monoclinic O2Zr, Tc at the Zr position (Tc_{Zr}), charge +1, spin 1, about C1 symmetry, nucleus: Zr with 7 O at 2.04 to 2.28 Å, 3.43 Å from the atom with the most spin | r2SCAN on HSE06 geometries (remark: hardly checked against measurements for such a metal; the isotropic part lacks core polarization; in a test radical the isotropic part was over 25% off the all-electron value) | b(⁹¹Zr) (axial hf coupling, A∥ = a + 2b) -0.77 MHz
HfO4Zr (Pc, monoclinic), Sc–Ta complex (Sc_{Hf}–Ta_{Hf}), polar orthorhombic phase, Hf and Zr in alternate (001) planes, charge -1, spin 1/2, about C1 symmetry, nucleus: Zr with 7 O at 2.04 to 2.26 Å, 3.44 Å from the atom with the most spin | PBEsol on HSE06 geometries (remark: hardly checked against measurements for such a metal; the isotropic part lacks core polarization) | b(⁹¹Zr) (axial hf coupling, A∥ = a + 2b) -0.75 MHz